First-principles data

Calculations on Cu2As in P4/nmm, tetragonal (monocrystalline with (001) top facet, current flow in the plane of that facet and normal to [100], zero surface specularity) with r2SCAN + a Boltzmann size-effect model (remark: not checked against measurements; its bulk resistivity comes from a calculation that missed its lab check) yield a thin-film resistivity at 295 K and 5 nm thickness of 18.8 μΩ cm, a thin-film resistivity at 295 K and 10 nm thickness of 15.6 μΩ cm and a thin-film resistivity at 295 K and 20 nm thickness of 13.8 μΩ cm.